First-principles data

When the reaction O-H* + MoO2Cl2 → O-MoO2Cl* + HCl at a full inhibitor layer of tris(dimethylamino)(methyl)silane (bound by SiMe(NMe2)3 + H* → SiC5H15N2* + C2H7N; 1.4 per nm²), less one molecule per cell, on amorphous SiO2 surface with an OH density of 4.1 nm⁻² (lateral cell area 1.45 nm², under 10 Pa of gas) is calculated with transition-state theory on optB88-vdW//r2SCAN+rVV10 (remark: not checked against measurements; one patch of a glass that a learned potential made; the slab has a lower form; with estimated vibrations), the Arrhenius activation energy of the reaction from the adsorbed state (400 °C) is 0.72 eV, the log10 of the rate constant of the reaction from the adsorbed state in s⁻¹ (400 °C) is 7.8, the log10 of the reverse rate constant in s⁻¹ (400 °C) is 8.5, the Arrhenius activation energy of desorption of the gaseous product (400 °C) is 0.58 eV, the log10 of the rate constant of desorption of the gaseous product in s⁻¹ (400 °C) is 11.7 and the log10 of the reaction probability per collision (400 °C) is -3.8.

When the reaction [C2H3O2]* + Mo(C6H6)2 → [C2H3O2]Mo(C6H6)* + C6H6 at a full inhibitor layer of acetic acid (bound by AcOH → C2H3O2* + ½ H2; 7.4 per nm²) on pristine W(110) (lateral cell area 1.48 nm², under 10 Pa of gas) is calculated with transition-state theory on r2SCAN+rVV10 (remark: not checked against measurements; a lower path may exist; from a constrained structure, not a true saddle; with estimated vibrations), the Arrhenius activation energy of the reaction from the adsorbed state (250 °C) is 2.29 eV, the log10 of the prefactor of the reaction from the adsorbed state in s⁻¹ (250 °C) is 11.9, the log10 of the rate constant of the reaction from the adsorbed state in s⁻¹ (250 °C) is -10.1 and the log10 of the reverse rate constant in s⁻¹ (250 °C) is 0.6.

We ran transition-state theory on rev-vdW-DF2//r2SCAN+rVV10 on the reaction Ru(dmbd)(CO)3 → Ru(dmbd)(CO)2* + CO (Ru(dmbd)(CO)3 = tricarbonyl(2,3-dimethylbutadiene)ruthenium) on a-Si3N4 surface bearing 4.3 NH2 groups and 4.3 NH groups per nm² (lateral cell area 1.16 nm², under 10 Pa of gas) (remark: this method missed its lab check on sticking probabilities; its edge-sharing tetrahedra may be unusually reactive; one patch of a glass that a learned potential made; the slab has a lower form) and found that its Arrhenius activation energy of the reaction from the adsorbed state (250 °C) is 1.68 eV, its log10 of the rate constant of the reaction from the adsorbed state in s⁻¹ (250 °C) is -2.5, its log10 of the reverse rate constant in s⁻¹ (250 °C) is 4.6 and its log10 of the reaction probability per collision (250 °C) is -15.0.

We ran transition-state theory on optB88-vdW//r2SCAN+rVV10 on the reaction Hf(NEtMe)4 → C12H31HfN4* + H* (by C-H scission; Hf(NEtMe)4 = tetrakis(ethylmethylamido)hafnium) at a full inhibitor layer of pyridine (bound by pyridine → pyridine*; 2.5 per nm²) on pristine Ru(0001) (lateral cell area 1.57 nm², under 10 Pa of gas) (remark: not checked against measurements; the inhibitors move aside, over an unknown barrier; with estimated vibrations) and found that its Arrhenius activation energy of the reaction from the adsorbed state (250 °C) is 0.27 eV, its log10 of the rate constant of the reaction from the adsorbed state in s⁻¹ (250 °C) is 7.1, its log10 of the reverse rate constant in s⁻¹ (250 °C) is 8.7 and its log10 of the reaction probability per collision (250 °C) is -7.2.

We ran transition-state theory on HSE06-D3(BJ)//r2SCAN+rVV10 on the reaction [C2H5O]* + MoO2Cl2 → Cl* + [C2H5O]MoO2Cl at a full inhibitor layer of ethanol (bound by EtOH + OH* → C2H5O* + H2O; 5.4 per nm²) on amorphous Al2O3 surface with an OH density of 7.2 nm⁻² (lateral cell area 1.11 nm², under 10 Pa of gas) (remark: not checked against measurements; an unconfirmed saddle; one patch of a glass that a learned potential made; the slab has a lower form; with estimated vibrations) and found that its Arrhenius activation energy of the reaction from the adsorbed state (400 °C) is 0.38 eV, its log10 of the rate constant of the reaction from the adsorbed state in s⁻¹ (400 °C) is 10.4, its log10 of the reverse rate constant in s⁻¹ (400 °C) is 10.7 and its log10 of the reaction probability per collision (400 °C) is -0.9.